Calculated properties

crystal	symmetry	method	result
ordered CGe0.5Si4.5	P3m1, trigonal	DFT (PBEsol)	single-crystal elastic constant C33 274.3 GPa; single-crystal elastic constant C44 55.14 GPa; Voigt-Reuss-Hill Poisson ratio ν_VRH 0.253; empirically predicted hardness HV 9.179 GPa; polycrystalline longitudinal elastic wave velocity vl 8.001 km s⁻¹; polycrystalline transverse sound velocity 4.602 km s⁻¹
CaZrCu2	P4/mmm, tetragonal	DFT (PBEsol)	single-crystal elastic constant C33 133.2 GPa; single-crystal elastic constant C44 30.87 GPa; polarization-averaged intraband plasma energy 4.068 eV; in-plane Drude plasma frequency 4.709 eV; orientationally averaged ρλ figure of merit 11.35 10⁻¹⁶ Ω m²; basal-plane ρλ 8.570 10⁻¹⁶ Ω m²
CdIn2SnO6	R-3, rhombohedral	DFT (PBEsol)	single-crystal elastic constant C33 187.0 GPa; single-crystal elastic constant C44 45.67 GPa; Voigt-Reuss-Hill Poisson ratio ν_VRH 0.316; polycrystalline longitudinal elastic wave velocity vl 5.482 km s⁻¹; polycrystalline transverse sound velocity 2.842 km s⁻¹; Debye characteristic temperature from elastic data 398.8 K
LaCo2BGe	I4mm, tetragonal	DFT (PBEsol)	single-crystal elastic constant C33 136.1 GPa; single-crystal elastic constant C44 82.44 GPa; polarization-averaged intraband plasma energy 3.440 eV; in-plane Drude plasma frequency 2.617 eV; c-axis Drude plasma frequency 4.669 eV; orientationally averaged ρλ figure of merit 15.37 10⁻¹⁶ Ω m²
Pt8Cu2ZnHg	I4/mmm	DFT (PBEsol)	single-crystal elastic constant C33 288.4 GPa; single-crystal elastic constant C44 73.30 GPa; Voigt-Reuss-Hill Poisson ratio ν_VRH 0.369; polycrystalline longitudinal elastic wave velocity vl 4.173 km s⁻¹; polycrystalline transverse sound velocity 1.903 km s⁻¹; Debye characteristic temperature from elastic data 261.2 K
ordered Mg0.8Cd0.2S	I-4m2, tetragonal	DFT (r2SCAN)	single-crystal elastic constant C33 74.11 GPa; single-crystal elastic constant C44 30.69 GPa; Voigt-Reuss-Hill Poisson ratio ν_VRH 0.350; polycrystalline longitudinal elastic wave velocity vl 5.761 km s⁻¹; polycrystalline transverse sound velocity 2.768 km s⁻¹; Debye characteristic temperature from elastic data 325.2 K
BaGaAlSe4	P4/nbm	DFT (PBEsol)	single-crystal elastic constant C33 79.05 GPa; single-crystal elastic constant C44 15.60 GPa; maximum phonon frequency at Γ (simulation cell) 388.4 cm⁻¹; Voigt-Reuss-Hill Poisson ratio ν_VRH 0.268; polycrystalline longitudinal elastic wave velocity vl 3.358 km s⁻¹; polycrystalline transverse sound velocity 1.891 km s⁻¹
NaRbK2OI2	I4mm, tetragonal	DFT-LDA	single-crystal elastic constant C33 39.09 GPa; single-crystal elastic constant C44 1.43 GPa; Voigt-Reuss-Hill Poisson ratio ν_VRH 0.361; polycrystalline longitudinal elastic wave velocity vl 2.839 km s⁻¹; polycrystalline transverse sound velocity 1.323 km s⁻¹; Debye characteristic temperature from elastic data 141.2 K